First-principles data

Calculations on substitutional Sc on the W site in tungstenite (tungsten disulfide) [P6_3/mmc] with DD-RSH-CAM yield a distance from the Sc atom to its nearest neighbour, S (charge -1) of 2.47 Å, a displacement of the Sc atom from the lattice site (charge -1) of 0.01 Å, a distance from the Sc atom to its nearest neighbour, S (charge -2) of 2.47 Å and a displacement of the Sc atom from the lattice site (charge -2) of 0.01 Å.